{"formula": "C₂H₁₂Ga₂N₂", "sg": "P2₁/c", "xc": "LDA", "theoretical lowest direct bandgap [eV]": 4.532}
{"formula": "nickel digermanide (NiGe₂)", "sg": "I4/mmm", "xc": "vdW-DF-cx", "theoretical E_gap [eV]": 0.00}